First-principles data

Compound	Space group	System	Functional	Calculated band gap [eV]
AuSn2Sb	R-3m	(11-20) surface, 8.4 Å film	HISS	0.00
PdCu8	-	(100) film, about 12 Å thick ({110} on the underlying cubic axes), with Ag for the outermost Cu	PBEsol	0.00